Computed values

We ran r2SCAN+rVV10 on Ni/Ru(0001) (single adatom, 1.5% biaxial compression) and found that its distance to the nearest Ru atom (at its lowest site) is 2.38 Å, its height above the clean surface's outermost atom (at its lowest site) is 1.79 Å, its Bader charge (at its lowest site) is 0.05 e, its magnitude of its Hirshfeld spin moment (at its lowest site) is 0.51 μB and its energy in the hcp hollow less that in the fcc hollow is -0.172 eV.
We ran r2SCAN+rVV10 on a single W adatom on Mo(110) covered by one pseudomorphic Ru layer (remark: probably depends on the cell's size; the added element's arrangement is assumed) and found that its distance to the nearest Ru atom (at its lowest site) is 2.38 Å, its height above the clean surface's outermost atom (at its lowest site) is 1.35 Å, its Bader charge (at its lowest site) is 0.45 e and its magnitude of its Hirshfeld spin moment (at its lowest site) is 0.00 μB.